{"formula": "the reaction Al(CH3CH(CH2)CH3)2(Me-amd)* → Al(CH3CH(CH2)CH3)2* + Me-amd* on Al-terminated θ-CuAl2(001)", "case": "Me-amd: N,N'-dimethylacetamidinate", "xc": "harmonic transition-state theory on rev-vdW-DF2", "remark": "this method missed its lab check on barriers; the path may rise further; only an estimate, as no saddle converged", "log10 γ at 300 °C, γ = reaction probability per gas-surface collision": -0.6}
{"formula": "dissociation of adsorbed Ru(acac)2(CO)2 into Ru(acac)(CO)2* and acac* on ruthenium(0001) bearing an O precoverage of 7.5 nm⁻²", "case": "1.59 nm² cell, acac: acetylacetonate", "xc": "harmonic transition-state theory on RPBE//rev-vdW-DF2", "remark": "any barrier to entering the layer is left out; only an estimate, as no saddle converged; may be too fast, as any rise to the separated fragments isn't counted", "log₁₀ of the reaction probability per gas-surface collision at 300 °C, without blocking by the layer": -29.7}
{"formula": "SiH4* dissociation into SiH3* and H* on the Si-terminated (112) surface of tetragonal MoSi2 with 6.5 preadsorbed Br atoms per nm²", "case": "in-plane cell area 1.24 nm²", "xc": "harmonic transition-state theory on r2SCAN+rVV10//rev-vdW-DF2", "remark": "the same calculation in rev-vdW-DF2 missed its lab check on clean surfaces' barriers; the layer has a lower arrangement that the search missed; the surface itself rearranges; the layer rearranges into a higher form than its reference, and a lower one may exist", "log₁₀ of the reaction probability per gas-surface collision at 300 °C, without blocking by the layer": -5.6}
{"formula": "the reaction BH3* → BH2* + H* on Mo(321) precovered with 1.8 acac per nm²", "case": "1.67 nm² cell, acac: acetylacetonate", "xc": "harmonic transition-state theory on RPBE//rev-vdW-DF2", "remark": "the layer has a lower arrangement that the search missed; any barrier to entering the layer is left out", "log₁₀ of the reaction probability per gas-surface collision at 300 °C, without blocking by the layer": 0.0}
{"formula": "reaction Ni(tmeda)Cl2* → Ni(tmeda)Cl* + Cl* on Ni/Si-terminated NiSi(111) precovered with 5.2 CH3 per nm²", "case": "1.54 nm² cell, tmeda: tetramethylethylenediamine", "xc": "harmonic transition-state theory on RPBE//rev-vdW-DF2", "remark": "DFT didn't follow the whole path; may be too fast, as any rise to the separated fragments isn't counted; may be bound too weakly, as this method favours another spin", "log₁₀ of the reaction probability per gas-surface collision at 300 °C, without blocking by the layer": -24.3}
{"formula": "elementary step Ir(MeNC(Me)NMe)(CO)2* → Ir(CH3NC(CH3)NCH2)(CO)2* + H* on a CO-precovered (5.6 nm⁻²) Ir(111) slab", "case": "1.61 nm² cell, Me-amd: N,N'-dimethylacetamidinate", "xc": "harmonic transition-state theory on optB88-vdW//rev-vdW-DF2", "remark": "the same calculation in rev-vdW-DF2 missed its lab check on clean surfaces' barriers; any barrier to entering the layer is left out; may be too fast, as any rise to the separated fragments isn't counted", "log₁₀ of the reaction probability per gas-surface collision at 300 °C, without blocking by the layer": 0.0}
{"formula": "the reaction AlCl3* → AlCl2* + Cl* on Al/Ir-terminated IrAl(110) precovered with 7.8 Cl per nm²", "case": "1.02 nm² cell", "xc": "harmonic transition-state theory on rev-vdW-DF2", "remark": "this method missed its lab check on clean surfaces' barriers; the layer rearranges into a higher form than its reference, and a lower one may exist; only an estimate, as no saddle converged; may be too fast, as any rise to the separated fragments isn't counted", "log₁₀ of the reaction probability per gas-surface collision at 300 °C, without blocking by the layer": -15.9}
{"formula": "Si3H8* → SiH3SiH2SiH2* + H* on Si-terminated IrSi(011) (b < a < c) with 5.1 F nm⁻² preadsorbed", "case": "in-plane cell area 1.57 nm²", "xc": "harmonic transition-state theory on RPBE//rev-vdW-DF2", "remark": "any barrier to entering the layer is left out", "log₁₀ of the reaction probability per gas-surface collision at 300 °C, without blocking by the layer": -9.4}
{"formula": "reaction Ni(iPr-dad)2* → Ni(CH3CH(CH3)NCHCHNC(CH3)CH3)(iPr-dad)* + H* on Al/Ni-terminated NiAl(110) precovered with 1.8 CH3CH(CH2)CH3 per nm²", "case": "1.64 nm² cell, iPr-dad: 1,4-diisopropyl-1,4-diazabutadiene", "xc": "harmonic transition-state theory on optB88-vdW//rev-vdW-DF2", "remark": "the same calculation in rev-vdW-DF2 missed its lab check on clean surfaces' barriers; any barrier to entering the layer is left out; may be too fast, as any rise to the separated fragments isn't counted", "log₁₀ of the reaction probability per gas-surface collision at 300 °C, without blocking by the layer": 0.0}
{"formula": "decomposition of SiH4* to SiH3* + H* over silicon-terminated NbSi2(10-12) with preadsorbed niobium (16.9 atoms/nm²)", "case": "in-plane cell area 1.53 nm²", "xc": "harmonic transition-state theory on rev-vdW-DF2", "remark": "this method missed its lab check on clean surfaces' barriers; the surface itself rearranges; counts from the reactant's rearranged layer; the layer is metastable", "log10 γ at 300 °C, γ = reaction probability per gas-surface collision": 0.0}
{"formula": "cleavage of Al(CH3)2Cl* into Al(CH3)2* + Cl* on an Al3Ti(110) slab terminated by Al and pre-covered by 3.6 N(CH3)2 per nm²", "case": "in-plane cell area 1.4 nm²", "xc": "harmonic transition-state theory on r2SCAN+rVV10//rev-vdW-DF2", "remark": "the same calculation in rev-vdW-DF2 missed its lab check on clean surfaces' barriers; the layer rearranges into a higher form than its reference, and a lower one may exist; any barrier to entering the layer is left out; may be too fast, as any rise to the separated fragments isn't counted", "log₁₀ of the reaction probability per gas-surface collision at 300 °C, without blocking by the layer": -5.2}
{"formula": "bond-breaking step H2O2* → OOH* + H* on chlorine-precovered rhodium (111), 6.0 Cl nm⁻²", "case": "in-plane cell area 1.01 nm²", "xc": "harmonic transition-state theory on RPBE//rev-vdW-DF2", "remark": "any barrier to entering the layer is left out", "log₁₀ of the reaction probability per gas-surface collision at 300 °C, without blocking by the layer": -9.6}
{"formula": "the reaction Si2H6* → SiH3SiH2* + H* on Si-terminated tetragonal WSi2(112) precovered with 14.5 Si per nm²", "case": "1.24 nm² cell", "xc": "harmonic transition-state theory on r2SCAN+rVV10//rev-vdW-DF2", "remark": "the same calculation in rev-vdW-DF2 missed its lab check on clean surfaces' barriers; the surface itself rearranges; the layer rearranges into a lower form than its reference; the search may have missed a lower arrangement of the layer", "log10 γ at 300 °C, γ = reaction probability per gas-surface collision": -0.8}
{"formula": "step SiHCl3* → SiHCl2* + Cl* on O-precovered CsCl-type RuSi(110) (Ru/Si termination, 12.3 O nm⁻²)", "case": "in-plane cell area 0.97 nm²", "xc": "harmonic transition-state theory on rev-vdW-DF2", "remark": "this method missed its lab check on clean surfaces' barriers; the layer has a lower arrangement that the search missed; the barrier may be too high, as the path starts above the reactants' lowest state; the surface itself rearranges; counts from the reactant's rearranged layer; the top may be too high, as its layer is in a higher form than the reactant's; the search may have missed a lower arrangement of the layer; may include a further rebuilding of the surface", "log₁₀ of the reaction probability per gas-surface collision at 300 °C, without blocking by the layer": -27.3}
{"formula": "reaction H2* → 2 H* on Cl-precovered (9.9 nm⁻²), Si-terminated CoSi2(111)", "case": "in-plane cell area 1.12 nm²", "xc": "harmonic transition-state theory on rev-vdW-DF2", "remark": "this method missed its lab check on clean surfaces' barriers; the layer has a lower arrangement that the search missed; the barrier may be too high, as the path starts above the reactants' lowest state; the surface itself rearranges; counts from the reactant's rearranged layer; the top may be too high, as its layer is in a higher form than the reactant's; may include a further rebuilding of the surface; DFT didn't follow the whole path", "log₁₀ of the reaction probability per gas-surface collision at 300 °C, without blocking by the layer": -14.3}
{"formula": "the reaction Si2H6* → SiH3SiH2* + H* on Si-terminated TaSi2(10-12) precovered with 7.9 Br per nm²", "case": "1.53 nm² cell", "xc": "harmonic transition-state theory on RPBE//rev-vdW-DF2", "remark": "the layer has a lower arrangement that the search missed; the saddle has no imaginary mode on a rigid slab; the surface itself rearranges; the layer rearranges into a higher form than its reference, and a lower one may exist; may include a further rebuilding of the surface; DFT didn't follow the whole path", "log₁₀ of the reaction probability per gas-surface collision at 300 °C, without blocking by the layer": -23.6}
{"formula": "the reaction MoO2Cl2* → MoO2Cl* + Cl* on Si-terminated Mo3Si(110) precovered with 7.4 Cl per nm²", "case": "1.35 nm² cell", "xc": "harmonic transition-state theory on optB88-vdW//rev-vdW-DF2", "remark": "the same calculation in rev-vdW-DF2 missed its lab check on clean surfaces' barriers; the barrier may be too high, as the path starts above the reactants' lowest state; the layer rearranges into a higher form than its reference, and a lower one may exist; the saddle is mainly another motion than the bond's breaking; may be too fast, as any rise to the separated fragments isn't counted", "log₁₀ of the reaction probability per gas-surface collision at 300 °C, without blocking by the layer": -11.9}
{"formula": "fragmentation of surface-bound Al(CH3)3 into Al(CH3)2 and CH3 adsorbates on Al-terminated RuAl(100) after preadsorption of 13.0 × 10¹⁴ F atoms/cm²", "case": "in-plane cell area 1.07 nm²", "xc": "harmonic transition-state theory on optB88-vdW//rev-vdW-DF2", "remark": "the same calculation in rev-vdW-DF2 missed its lab check on clean surfaces' barriers; the surface itself rearranges; the layer rearranges into a higher form than its reference, and a lower one may exist; any barrier to entering the layer is left out; an earlier saddle may be higher", "log₁₀ of the reaction probability per gas-surface collision at 300 °C, without blocking by the layer": 0.0}